Simulation summary

| Crystal | Space group | System | Functional | Remark | Result |
|---|---|---|---|---|---|
| sinoite (disilicon dinitride oxide) | - | Zn substituting for Si (Zn(Si)), charge 0, spin 1, about C1 symmetry | hybrid DFT (HSE06) | - | spin population summed over all N atoms 1.84 electrons; spin population summed over all O atoms 0.11 electrons; spin population summed over all Si atoms 0.01 electrons; spin population summed over all Zn atoms 0.04 electrons |
| beta-silicon nitride | P63/m, hexagonal | interstitial Ta atom (Ta(i)), charge -2, spin 1/2, about C1 symmetry | PBEsol on HSE06 geometries | a lower, rearranged state exists | spin population summed over all N atoms 0.19 electrons; spin population summed over all Si atoms 0.08 electrons; spin population summed over all Ta atoms 0.73 electrons |
| alpha-quartz silicon dioxide | - | N substituting for O adjacent to P substituting for Si (N(O)–P(Si)), charge -1, spin 1/2, about C1 symmetry | DD-PBE0 on HSE06 geometries | this charge is never the stable one | spin population summed over all N atoms 0.04 electrons; spin population summed over all O atoms 0.44 electrons; spin population summed over all P atoms 0.50 electrons; spin population summed over all Si atoms 0.01 electrons |